Computed values

- SrPdCu4 (P-6m2), -1.5% biaxial strain in the (0001) plane: PET-MAD-S 1.6 (machine-learned potential) elastic strain energy 2.864 meV atom⁻¹, average in-plane stress (tensile positive) -1.959 GPa
- TlCu2InCl6 (R-3), under uniaxial strain of -2.25% in the [11-20] direction: r²SCAN elastic strain energy 0.556 meV atom⁻¹, σ_uniaxial (tensile > 0) -0.264 GPa
- Zn2Hg2SSe3 (P3m1), +2.4% biaxial strain in (0001), no Poisson relaxation: PET-MAD-S 1.6 (machine-learned potential) elastic strain energy 10.42 meV atom⁻¹, average in-plane stress (tensile positive) 2.625 GPa
- U3RuRh2Sn3 (P-6), biaxially strained by +1% in the (0001) plane: MACE-MPA-0 (machine-learned potential) elastic strain energy 1.748 meV atom⁻¹, average in-plane stress (tensile positive) 1.297 GPa
- Sr2MgH6 (P-3m1), -1% uniaxial strain along [11-20]: r²SCAN elastic strain energy 0.404 meV atom⁻¹, σ_uniaxial (tensile > 0) -0.941 GPa
- Ca2Al3Ga5 (Amm2), biaxially strained by +1% in the (010) plane: PET-OMat-S (machine-learned potential) elastic strain energy 1.151 meV atom⁻¹, average in-plane stress (tensile positive) 0.884 GPa
- In5GaAs3Sb3 (Pmm2), biaxially strained by +0.75% in the (100) plane: r²SCAN elastic strain energy 1.079 meV atom⁻¹, average in-plane stress (tensile positive) 0.767 GPa
- 2H-InAs, +6.75% shear deformation between [0001] and [1-100]: r²SCAN elastic strain energy 9.349 meV atom⁻¹, shear stress σ_s 1.550 GPa